DFT results

With PBEsol on rescaled r2SCAN geometries, we obtain for cleavage along a (10-10) plane doped with Mn at Al sites in AlN (P63mc) (hexagonal wurtzite, manganese sheet concentration 1.62 atoms per nm² or 1 for every 4 primitive 2D cells, uncharged cell, split between atomic planes spaced 1.79 Å, each surface exposing both Al and N) (remark: not checked against measurements) a change in the rigid work of separation per Mn atom (from the pure crystal's) of -1.39 eV, a peak traction (in rigid separation, estimated at r2SCAN's peak opening) of 39.7 GPa and a relative change in the peak traction (from the pure crystal's, estimated at r2SCAN's peak opening) of -5.7 %.